Calculated properties

| compound | system | theory | remark | result |
|---|---|---|---|---|
| GaSe/Ga2Se3 heterobilayer with polar α-In2Se3-type Ga2Se3 | 1×1 GaSe on the octahedral side of a 1×1 polar layer, the latter strained to match with its dipole pointing away from the interface | optB86b-vdW | not checked against measurements | computed band gap 0.86 eV |
| La-substituted Al0.67Sc0.33N in the rocksalt structure (La cation-site fraction 2.08%) | zero external stress, random alloy modelled by one Al31Sc16LaN48 SQS | PBEsol | the same calculation in HSE06 missed its lab check | computed band gap (counting any defect levels) 1.04 eV |
| NaCl-type Al0.67Sc0.33N with Ge on 6.25% of cation sites, compensated by 2.08% cation-site vacancies | zero external stress, random alloy modelled by one Al28Sc16Ge3N48 SQS | HSE06 on r2SCAN+rVV10 geometries | this method missed its lab check | computed band gap (counting any defect levels) 2.56 eV |
| antipolar orthorhombic (Pbca) ZrO2 with V on 12.5% of the cation sites and compensating vacancies on 3.12% of the cation sites | stress-free, one quasi-random Zr27V4O64 cell | HSE06 on r2SCAN+rVV10 geometries | not checked against measurements | computed band gap (counting any defect levels) 3.14 eV |
| Pca2_1 ZrO2:Ca with 3.12% Ca on the cation sublattice and 1.56% compensating plus 1.56% uncompensated V_O on the O sublattice | σ = 0, Zr31CaO62 SQS (one configuration), lowest path found for P reversal of 32 f.u., no constraint on the path | HSE06 on r2SCAN+rVV10 geometries | - | computed band gap (at the transition state) 2.31 eV |
| Fe-doped tetragonal (P42/nmc) HfO2 with Fe on 18.8% of cation sites and compensating vacancies on 4.69% of O sites | zero external stress, random alloy modelled by one Hf26Fe6O61 SQS | r2SCAN | not checked against measurements; the tetragonal cell is distorted, and is tetragonal only on average | computed band gap (counting any defect levels) 1.54 eV |
| layered hexagonal (held flat) Al0.75Sc0.25N with Gd on 2.08% of the cation sites | stress-free, one quasi-random Al35Sc12GdN48 cell | r2SCAN+rVV10 | the same calculation in HSE06 missed its lab check; 4f levels left out | computed band gap (counting any defect levels) 2.14 eV |
| Ca-doped tetragonal (P42/nmc) Hf0.5Zr0.5O2 with Ca on 3.12% of cation sites and compensating vacancies on 1.56% of O sites | epitaxially strained to the (111) plane of the polar phase at -1% biaxial strain, in its own lowest-energy orientation, single Zr16Hf15CaO63 SQS | HSE06 on r2SCAN+rVV10 geometries | not checked against measurements; the tetragonal cell is distorted, and is tetragonal only on average | computed band gap (counting any defect levels) 5.60 eV |
| polar o-ZrO2 with 12.5% of the cations replaced by Dy and 3.12% of the O sites left vacant as compensation | zero external stress, random alloy modelled by one Zr28Dy4O62 SQS | r2SCAN | not checked against measurements; a more distorted form of the stress-free polar phase is lower; 4f levels left out | computed band gap (counting any defect levels) 3.94 eV |
| (110)-oriented 180° domain boundary in polar orthorhombic ZrO2, space group Pca2_1 | with the tetragonal pattern kept and the polar layers in register | HSE06 on r2SCAN+rVV10 geometries | not checked against measurements | computed band gap (of a single domain, on the supercell's k-mesh) 5.57 eV; computed band gap (with the walls, on the supercell's k-mesh) 5.58 eV; valence band edge relative to a single domain's 0.01 eV; conduction band edge relative to a single domain's 0.02 eV |
| rutile TiO2 with 1 Zr for Ti in 8 formula units | (101) film clamped to the lattice of IrO2, space group P-1 | LDA | not checked against measurements; for one orientation of the dopants; its symmetry isn't settled | computed band gap 1.94 eV |
| zb-AlN:Lu with Lu on 41.7% of cation sites | zero external stress, random alloy modelled by one Al28Lu20N48 SQS | LDA | the same calculation in HSE06 missed its lab check | computed band gap (counting any defect levels) 2.52 eV |
| layered hexagonal AlN alloyed with Sc (29.2% of the cation sublattice), flat layers imposed | zero external stress, random alloy modelled by one Al34Sc14N48 SQS | LDA | the same calculation in HSE06 missed its lab check | computed band gap (counting any defect levels) 1.53 eV |
| polar o-ZrO2 with 6.25% of the cations replaced by Y and 1.56% of the O sites left vacant as compensation | (111) thin film, -2% epitaxial strain, one Zr30Y2O63 SQS supercell, lowest unconstrained path found for ferroelectric switching of 32 f.u. | HSE06 on r2SCAN+rVV10 geometries | - | computed band gap (at the transition state) 5.19 eV |
| La/Al co-doped SrTiO3 perovskite (1 La replacing Sr and 1 Al replacing Ti per 4 f.u.) | film orientation: (001), biaxial strain: -3%, space group: P2, configuration: lowest in energy found | HSE06 on r2SCAN+rVV10 geometries | not checked against measurements; for one orientation of the dopants | computed band gap 3.62 eV |
| wurtzite AlN with Cr on 33.3% of the cation sites | stress-free, one quasi-random Al32Cr16N48 cell, lowest unconstrained path found for polarization reversal in 48 formula units | HSE06 on r2SCAN+rVV10 geometries | a structure has almost no gap, so the k-mesh may be too coarse; the saddle is unconfirmed; a structure wasn't relaxed in its final electronic state; an electronic state is unsure | computed band gap (at the transition state) 0.70 eV |
| a 3-layer stack of MoSi2N4 in AbBcBbA CaAbAaC AcCbCcA stacking | sites lettered from the bottom, anions in capitals | HSE06 on r2SCAN+rVV10 geometries | not checked against measurements | computed band gap 2.20 eV |
| Mg-doped antipolar orthorhombic Pbca ZrO2 with 3.12% Mg on the cation sites and 1.56% charge-compensating O vacancies on the O sites | epitaxially strained to the (111) plane of the polar phase at -2% biaxial strain, in its own lowest-energy orientation, single Zr31MgO63 SQS | HSE06 on r2SCAN+rVV10 geometries | not checked against measurements | computed band gap (counting any defect levels) 5.27 eV |
| polar o-ZrO2 with 12.5% of the cations replaced by Sm and 3.12% of the O sites left vacant as compensation | zero external stress, random alloy modelled by one Zr28Sm4O62 SQS | r2SCAN | not checked against measurements; a more distorted form of the stress-free polar phase is lower; 4f levels left out | computed band gap (counting any defect levels) 4.01 eV |
| Pca2_1 ZrO2:Y with 6.25% Y on the cation sublattice and 1.56% compensating plus 1.56% uncompensated V_O on the O sublattice | σ = 0, Zr30Y2O62 SQS (one configuration), lowest path found for P reversal of 32 f.u., no constraint on the path | HSE06 on r2SCAN+rVV10 geometries | - | computed band gap (at the transition state) 2.17 eV |
| antipolar orthorhombic (Pbca) HfO2 with Be on 6.25% of the cation sites and compensating vacancies on 3.12% of the O sites | stress-free, one quasi-random Hf30Be2O62 cell | HSE06 on r2SCAN+rVV10 geometries | not checked against measurements | computed band gap (counting any defect levels) 5.68 eV |
| scandium- and tungsten-doped TiO2 anatase (2 Sc and 1 W in place of titanium in 16 formula units) | most stable ordering identified (P-4m2), optimized at zero stress | HSE06 on r2SCAN+rVV10 geometries | not checked against measurements; functionals give different space groups | computed band gap 3.68 eV |
| wz-Al0.75Sc0.25N with Ge and compensating vacancies on 12.5% and 4.17% of the cation lattice sites, respectively | fully relaxed, one Al28Sc12Ge6N48 SQS, uniform switching through the layered hexagonal (P6_3/mmc) structure | HSE06 on r2SCAN+rVV10 geometries | - | computed band gap (at the transition state) 3.38 eV |
| scandium-doped wurtzite GaN, 33.3% of cation sites, column-ordered along the c direction | mechanically free, Ga32Sc16N48 cell, lowest of the unconstrained pathways found for reversing the polarization of 48 formula units | HSE06 on r2SCAN+rVV10 geometries | - | computed band gap (at the transition state) 3.37 eV |
| 180° wall between polar domains on the (11-20) plane of wurtzite SiC | inversion domain boundary of armchair type, +4% equibiaxial strain ⊥ c | HSE06 on r2SCAN+rVV10 geometries | not checked against measurements; small changes of the gap are unreliable | computed band gap (of a single domain, on the supercell's k-mesh) 3.13 eV; computed band gap (with the walls, on the supercell's k-mesh) 3.06 eV; valence band edge relative to a single domain's 0.09 eV; conduction band edge relative to a single domain's 0.03 eV |
| wurtzite GaN co-doped with Sr (4.17% of cation sites) and Ti (4.17% of cation sites) | zero external stress, random alloy modelled by one Ga44Sr2Ti2N48 SQS | HSE06 | this method missed its lab check | computed band gap (counting any defect levels) 2.97 eV |
| polar orthorhombic (Pca21) ZrO2 with Ti on 6.25% of the cation sites | clamped to the polar phase's (111) plane at 0% biaxial strain, in its own lowest orientation, one quasi-random Zr30Ti2O64 cell | HSE06 on r2SCAN+rVV10 geometries | not checked against measurements | computed band gap (counting any defect levels) 4.69 eV |
| polar orthorhombic (Pca21) HfO2 with Ga on 12.5% of the cation sites and Ta on 12.5% of the cation sites | σ = 0, Hf24Ga4Ta4O64 SQS (one configuration), lowest path found for P reversal of 32 f.u., no constraint on the path | HSE06 on r2SCAN+rVV10 geometries | the saddle is unconfirmed | computed band gap (at the transition state) 5.52 eV |
| lanthanum- and cerium-doped Pca2_1 ZrO2 with the two dopants on 6.25% and 3.12% of the cation sites respectively and 1.56% of the O sites vacant for charge compensation | zero stress, single Zr29La2CeO63 SQS cell, homogeneous polarization switching with polar and spacer layers interchanged | HSE06 on r2SCAN+rVV10 geometries | - | computed band gap (at the transition state) 4.08 eV |
| wurtzite ZnO doped with 50% Mg on the cation sites | zero external stress, random alloy modelled by one Zn24Mg24O48 SQS | HSE06 on r2SCAN+rVV10 geometries | this method missed its lab check | computed band gap (counting any defect levels) 3.71 eV |
| Hf0.5Zr0.5O2 with the monoclinic P21/c structure, Ba acceptors on 9.38% of the cation sublattice, O-site vacancies (4.69%) providing charge compensation | zero external stress, random alloy modelled by one Zr15Hf14Ba3O61 SQS | HSE06 | not checked against measurements | computed band gap (counting any defect levels) 5.25 eV |
| perovskite CaZrO3 | stress-free, space group Pnma | HSE06 on r2SCAN+rVV10 geometries | not checked against measurements | computed band gap 5.68 eV |